First-principles data

Silicon incorporated on the sulfur sublattice (Si_S) in wurtzite cadmium(II) sulfide in P6_3mc was studied in DD-RSH-CAM, where its minimum Si–Cd interatomic distance in charge state -1 equals 2.51 angstrom, its silicon displacement from the lattice site in the -1 charge state equals 0.08 angstrom, its minimum Si–Cd interatomic distance in charge state -2 equals 2.47 angstrom and its silicon displacement from the lattice site in the -2 charge state equals 0.04 angstrom.